Simulation summary

Calculations on GaMn$_{2}$Ta (Fm$\bar{3}$m) with DFT-PBEsol yield an incompressibility of 225 GPa.

With PET-OMat-S (machine-learned potential), we obtain for Hg$_{3}$SnSe$_{4}$ (I4/mmm) an incompressibility of 53 GPa.

With DFT-PBEsol, we obtain for HgNa$_{2}$SiS$_{3}$Se (Cm) an incompressibility of 33 GPa.

With PET-OMat-S (machine-learned potential), we obtain for Ni$_{6}$LuSe$_{8}$ (Fm$\bar{3}$m) an incompressibility of 70 GPa.

With PET-OMat-S (machine-learned potential), we obtain for NiCoAg$_{5}$Fe$_{3}$ (Pm) an incompressibility of 119 GPa.

Calculations on SnClI (Pnma) with r2SCAN+rVV10 yield an incompressibility of 16 GPa.

With DFT-PBEsol, we obtain for VS (vanadium monosulfide) (I4$_{1}$md) (at the lattice parameters of NbS) an incompressibility of 82 GPa.

Calculations on AgAlHBr3 (P1) with PET-MAD-S 1.6 (machine-learned potential) yield an incompressibility of 7 GPa.

With DFT-PBEsol, we obtain for MoCoBa$_{2}$O$_{6}$ (Fm$\bar{3}$m) an incompressibility of 151 GPa.

With DFT-PBEsol, we obtain for Ga$_{2}$PdMn (P4/mmm) (remark: not the ground state) an incompressibility of 156 GPa.

Calculations on MgBa$_{5}$ (Cmmm) with DFT-HSE06 yield an incompressibility of 9 GPa.

Calculations on Ni$_{3}$Fe$_{8}$Mn (Pmmm) with SevenNet-0 (machine-learned potential) yield an incompressibility of 186 GPa.